Simulation summary

compound	symmetry	functional	remark	result
Sn5Si10C	P3m1	MACE-MPA-0 (machine-learned potential)	-	elastic constant C44 26.15 GPa; Poisson's ratio (Hill average) 0.310; Vickers hardness (empirical estimate) 4.171 GPa; longitudinal speed of sound in a polycrystal 5.043 km/s; transverse speed of sound in a polycrystal 2.644 km/s; elastic Debye temperature 308.3 K
Ag8Al	I4/mmm	EAM (force field)	-	elastic constant C44 44.63 GPa; Poisson's ratio (Hill average) 0.364; longitudinal speed of sound in a polycrystal 3.804 km/s; transverse speed of sound in a polycrystal 1.758 km/s; elastic Debye temperature 229.3 K
ZrSn2	I4_1/amd	PET-OMat-S (machine-learned potential)	-	elastic constant C44 37.31 GPa; Poisson's ratio (Hill average) 0.290; longitudinal speed of sound in a polycrystal 4.064 km/s; transverse speed of sound in a polycrystal 2.211 km/s; elastic Debye temperature 255.3 K
W3GaC2	P6_3/mmc	PET-OMat-S (machine-learned potential)	-	elastic constant C44 117.7 GPa; Poisson's ratio (Hill average) 0.309; longitudinal speed of sound in a polycrystal 4.979 km/s; transverse speed of sound in a polycrystal 2.615 km/s; elastic Debye temperature 374.4 K
rock-salt YSe	Fm-3m	PBEsol	-	elastic constant C44 14.91 GPa; Poisson's ratio (Hill average) 0.319; longitudinal speed of sound in a polycrystal 4.735 km/s; transverse speed of sound in a polycrystal 2.441 km/s; elastic Debye temperature 285.9 K
TiVWCo9	R3m	PET-OMat-S (machine-learned potential)	-	elastic constant C44 104.4 GPa; Poisson's ratio (Hill average) 0.261; longitudinal speed of sound in a polycrystal 6.113 km/s; transverse speed of sound in a polycrystal 3.478 km/s; elastic Debye temperature 513.0 K
BeRuSi	I4mm	SevenNet-l3i5+D3(BJ) (machine-learned potential)	-	elastic constant C44 68.42 GPa; Poisson's ratio (Hill average) 0.354; longitudinal speed of sound in a polycrystal 7.125 km/s; transverse speed of sound in a polycrystal 3.390 km/s; elastic Debye temperature 511.8 K
Zn2SbV3O8	R-3m	PET-OMat-S (machine-learned potential)	not the ground state	elastic constant C44 60.95 GPa; Poisson's ratio (Hill average) 0.319; longitudinal speed of sound in a polycrystal 6.427 km/s; transverse speed of sound in a polycrystal 3.314 km/s; elastic Debye temperature 481.1 K